Computed values

HfSe, film, in (11-20) orientation,, ~9 Å thick / PBEsol / lattice constant a 3.592 Å / unit-cell edge length b 6.013 Å / average nearest-neighbor distance ⟨dNN⟩ 2.653 Å / vertical height h between the lowest and highest atoms 7.441 Å
TaNbCN in P3m1 / PBE / lattice constant a 3.005 Å / unit-cell edge length c 5.748 Å / theoretical density 11.08 g/cc / average nearest-neighbor distance ⟨dNN⟩ 2.245 Å / minimum distance between any two atoms 2.239 Å
TaMo in Cmmm / PBEsol / lattice constant a 3.199 Å / unit-cell edge length b 4.607 Å / unit-cell edge length c 4.443 Å
Ga3Al2Sb5 in Cm, substitutional lead on the gallium site (Pb_{Ga}) (site 2 of 3), site fraction 1/9 / PBEsol / lattice constant a 7.594 Å / unit-cell edge length b 4.381 Å / unit-cell edge length c 17.99 Å / avg. dopant–NN distance (4 neighbors) 2.925 Å / per-atom volume change ΔV/V0 2.719 %
Ti5CN4 in C2/m / r2SCAN / lattice constant a 9.989 Å / unit-cell edge length b 3.009 Å / unit-cell edge length c 7.378 Å
Nb3HfO8 in Immm / r2SCAN / lattice constant a 6.917 Å / unit-cell edge length b 6.924 Å / unit-cell edge length c 12.06 Å
Ru2RhPt in Pmm2 / PBEsol / lattice constant a 2.711 Å / unit-cell edge length b 4.337 Å / unit-cell edge length c 4.692 Å
Li2MgPb in P63/mmc / r2SCAN / lattice constant a 4.862 Å / unit-cell edge length c 8.708 Å